Calculated properties

monoclinic gallium(III) oxide, C atom occupying an O lattice site neighboring a vacancy on the O sublattice, charge +1, spin 1/2, on the O site with 3 Ga at a mean 1.91 Å and the O site with 4 Ga at a mean 2.01 Å, about Cs symmetry, nucleus: C with 3 Ga at 1.91 to 1.94 Å, part of the defect and with the most spin by PBEsol on HSE06 geometries (remark: this charge is never the stable one) → isotropic ¹³C hyperfine coupling constant 103 MHz, ¹³C anisotropic hyperfine parameter b (A∥ = a + 2b) 65.1 MHz, Voronoi atomic spin population ρ 0.785 electrons
(101) face of alpha-cristobalite SiO2 carrying 4.9 hydroxyls per square nanometre as single silanols, Hf atom (in C9H17HfN2; bonded to 2 N and 5 C, and to O of the surface) of the adsorbed product of the step O-H* + HfCp(NMe2)3 → O-Hf(C5H5)(NMe2)2* + HNMe2, coverage 0.61 per nm² by PBEsol ΔSCF on r2SCAN+rVV10 geometries (remark: its lab check passed, but had no case like this; its calibration, in a metal, may not carry over; the product may have lower forms; less sure for a transition metal in a compound) → Hf 4f7/2 XPS binding energy referred to the vacuum level of the surface before adsorption and calibrated to a single measured peak 21.02 eV
GaN(0001), with NH2 on three in four of the top Ga atoms and NH3 on the rest, after replacing 2.9 NH2 per nm² by F, reaction NH2(surface) + HF(g) → F(surface) + NH3(g), 1.05 nm² cell by rev-vdW-DF2//r2SCAN+rVV10 (remark: not checked against measurements; the polar slab has an unscreened field) → integral reaction energy at this coverage, averaged from zero coverage -1.10 eV, mean ΔE_rxn from 1.0 nm⁻² up to this coverage -1.02 eV
HfO2 (amorphous, 6.7 surface OH per nm²), surface O atom (bonded to 2 H and Hf; donating an H bond to F; 0.4 Å above the adsorbate-free surface's top heavy atom) beside intact adsorbed MoF6, coverage 0.84 per nm² by r2SCAN on r2SCAN+rVV10 geometries (remark: one small patch, and a learned potential made the glass; partly dissociated, with a bond stretched by over 18%; a bond of the surface opens) → Bader charge on O in the ground state -1.31 e, net Bader charge of the core-ionized oxygen atom, core-hole charge included -0.95 e
zinc-blende GeSi (F-43m), Be on Si's site, ordered model, charge -2, no free-carrier scattering by r2SCAN + T-matrix and Boltzmann transport (remark: this method missed its lab check on dopants that give free carriers; the change in the bonds probably reaches beyond the atoms calculated; the real, disordered material conducts heat much less well) → κL at 300 K with 1 × 10¹⁷ defects/cm³ 128 W m⁻¹ K⁻¹, 300 K lattice thermal conductivity at a defect density of 1E18 cm-3 127 W m⁻¹ K⁻¹, phononic thermal conductivity at 300 K with 1 × 10¹⁹ defects per cubic centimetre 123 W m⁻¹ K⁻¹, κ_latt(300 K) at a defect concentration of 1×10²⁰ cm⁻³ 97.3 W m⁻¹ K⁻¹, lattice thermal conductivity (LTC) with 1 × 10^21 defects/cm^3 at T = 300 K 42.9 W m⁻¹ K⁻¹
unsaturated bond on a Si atom bonded to three O atoms, close to the interface of SiO2 on Si0.75Ge0.25(001) strained to match Si, 3.6 Å into the amorphous SiO2 from interface 2, total charge 0, reaction: Si-F + H2O → Si-OH + HF by hybrid DFT (HSE06) (remark: one path at one site in one model; not checked against measurements) → activation barrier in the forward direction 1.30 eV
the reaction MoH2(EtCp)2* → MoH2(cyclo[C(CHCH3)CHCHCHCH])(EtCp)* + H* on Mo(110) by harmonic transition-state theory on optB88-vdW//rev-vdW-DF2 (remark: the same calculation in rev-vdW-DF2 missed its lab check on barriers; it probably has a faster way to split) → decadic logarithm of the forward rate coefficient in s⁻¹ at 200 °C 10.2, decadic logarithm of the forward rate coefficient in s⁻¹ at 300 °C 10.7, decadic logarithm of the forward rate coefficient in s⁻¹ at 400 °C 11.0, log10 of the backward rate constant in site⁻¹ s⁻¹ at 300 °C and unit coverages 4.3, reactive sticking coefficient at 300 °C (log10) 0.0
SiBr4 adsorbed on Si-terminated C54-TiSi2(111) by optB88-vdW//rev-vdW-DF2 (remark: the same calculation in rev-vdW-DF2 missed its lab check) → adsorption energy, with more negative values meaning stronger binding -0.60 eV, energy of formation from HBr(g), SiH4(g) and H2(g) -3.69 eV
layered hexagonal (held flat) GaN with Gd on 8.33% of the cation sites, clamped to the wurtzite phase's (0001) plane at +2% biaxial strain, one quasi-random Ga44Gd4N48 cell by r2SCAN+rVV10 → cell volume per cation 23.13 Å3, c-to-a ratio 1.487, mean biaxial stress (tension positive) -7.8 GPa
gas-phase reaction SbI2 → SbI + I by PBE0-D3(BJ) → bond dissociation enthalpy (BDE) at 298 K 205.6 kJ mol⁻¹, reaction entropy at 298 K and 1 bar 104 J/(mol K)
a-Al2O3 with an OH site density of 7.2 sites/nm², MoOCl4 adsorbed on a full inhibitor layer of acetic acid (bound by AcOH + OH* → C2H3O2* + H2O; 5.4 per nm²), 1.11 nm² cell by optB88-vdW//r2SCAN+rVV10 (remark: not checked against measurements; one patch of a glass that a learned potential made; the reference layer relaxed to a lower form; the slab has a lower form) → molecular adsorption energy, E(surface + molecule) − E(surface) − E(molecule) -0.99 eV
gaseous In(C5Me5)Me2, name: dimethyl(pentamethylcyclopentadienyl)indium by binary-encounter-Bethe (BEB) theory on Hartree-Fock orbitals with an ωB97M-V threshold (remark: not checked against measurements) → total electron ionization cross section at 8 eV 0.607 Å², total electron ionization cross section at 10 eV 1.85 Å², total electron ionization cross section at 12 eV 3.23 Å², total electron ionization cross section at 15 eV 5.96 Å², total electron ionization cross section at 20 eV 13.4 Å², total electron ionization cross section at 30 eV 24.0 Å²